SrFePb₂S₆ [I4̄2m, no. 121] | GGA-PBEsol | density ρ: 4.882 g/cc | mean nearest-neighbour (NN) spacing: 2.485 Å | lattice constant a: 6.921 Å | lattice constant c: 10.65 Å | Fe-site bond length averaged over the 4 nearest neighbours: 2.437 Å
PdAu5Sn2 [Pmm2] | GGA-PBE | density ρ: 14.52 g/cc | mean nearest-neighbour (NN) spacing: 2.923 Å | lattice constant a: 4.828 Å | unit-cell edge length b: 5.983 Å | lattice constant c: 5.261 Å | Au-site bond length averaged over the 12 nearest neighbours: 2.998 Å
Zn₂SeTe [Pmc2₁, no. 26], Pm ordered phase, 67% dissimilar pairs | GGA-PBEsol | density ρ: 5.588 g/cc | mean nearest-neighbour (NN) spacing: 2.491 Å
LaAg2Al3 [P6/mmm] | GGA-PBEsol | density ρ: 6.223 g/cc | mean nearest-neighbour (NN) spacing: 2.784 Å | lattice constant a: 5.563 Å | lattice constant c: 4.337 Å | Ag-site bond length averaged over the 6 nearest neighbours: 2.698 Å
NaBiO₂ [P4mm, no. 99] | PBE+D3(BJ) | density ρ: 7.208 g/cc | mean nearest-neighbour (NN) spacing: 2.248 Å | lattice constant a: 4.121 Å | lattice constant c: 3.580 Å | Na-site bond length averaged over the 4 nearest neighbours: 2.283 Å
cubic CsPbBr₃, uniaxial strain ∥ [110]: +3% | r²SCAN | density ρ: 4.574 g/cc | mean nearest-neighbour (NN) spacing: 3.200 Å | minimum first-shell distance around Br: 2.963 Å | maximum first-shell bond length around bromine: 2.982 Å | mean ε_trans: -1.075 % [experimental value: unstrained CsPbBr3 (orthorhombic, Pnma): density = 4.86 g/cm³]
SrYCoO₄ [Cmcm, no. 63], Amm2 ordered phase, 78% dissimilar pairs | GGA-PBEsol | density ρ: 6.076 g/cc | mean nearest-neighbour (NN) spacing: 2.015 Å | lattice constant a: 5.239 Å | unit-cell edge length b: 11.84 Å | lattice constant c: 5.280 Å
Cd₂SSe [R3̄m, no. 166] | GGA-PBEsol | density ρ: 6.656 g/cc | mean nearest-neighbour (NN) spacing: 2.739 Å | lattice constant a: 3.895 Å | lattice constant c: 19.13 Å | Cd-site bond length averaged over the 6 nearest neighbours: 2.757 Å
NaBiS₂ [Cmmm, no. 65] | GGA-PBE | density ρ: 5.055 g/cc | mean nearest-neighbour (NN) spacing: 2.834 Å | lattice constant a: 8.207 Å | unit-cell edge length b: 11.48 Å | lattice constant c: 8.255 Å
WReS₄ [P6̄m2, no. 187] | rev-vdW-DF2 | density ρ: 7.732 g/cc | mean nearest-neighbour (NN) spacing: 2.411 Å | lattice constant a: 3.182 Å | lattice constant c: 12.21 Å | W-site bond length averaged over the 6 nearest neighbours: 2.420 Å
SnZn₃O₄ [P3m1, no. 156] | GGA-PBE | density ρ: 5.651 g/cc | mean nearest-neighbour (NN) spacing: 2.039 Å | lattice constant a: 3.336 Å | lattice constant c: 11.55 Å | Sn-site bond length averaged over the 4 nearest neighbours: 2.352 Å
MgZn₂Se₃ [Imm2, no. 44] | LDA | density ρ: 4.732 g/cc | mean nearest-neighbour (NN) spacing: 2.436 Å | lattice constant a: 4.006 Å | unit-cell edge length b: 12.05 Å | lattice constant c: 5.697 Å | Se-site bond length averaged over the 4 nearest neighbours: 2.461 Å
KBaPbNbO6 [F-43m] | GGA-PBEsol | density ρ: 6.714 g/cc | mean nearest-neighbour (NN) spacing: 2.185 Å | lattice constant a: 8.274 Å | Pb-site bond length averaged over the 6 nearest neighbours: 2.160 Å
TaW₂MoP₄ [Amm2, no. 38] | r²SCAN | density ρ: 10.80 g/cc | mean nearest-neighbour (NN) spacing: 2.468 Å | lattice constant a: 3.219 Å | unit-cell edge length b: 6.515 Å | lattice constant c: 11.27 Å | P-site bond length averaged over the 6 nearest neighbours: 2.475 Å
InAlAsSb [Pm] | r²SCAN | density ρ: 4.881 g/cc | mean nearest-neighbour (NN) spacing: 2.580 Å | lattice constant a: 7.508 Å | unit-cell edge length b: 4.328 Å | lattice constant c: 7.522 Å | β (conventional cell): 109.6 °
Ga₂Al₃Sb₂As₃ [Cm, no. 8] | GGA-PBE | density ρ: 4.377 g/cc | mean nearest-neighbour (NN) spacing: 2.530 Å | lattice constant a: 21.78 Å | unit-cell edge length b: 4.204 Å | lattice constant c: 5.930 Å | β (conventional cell): 105.7 °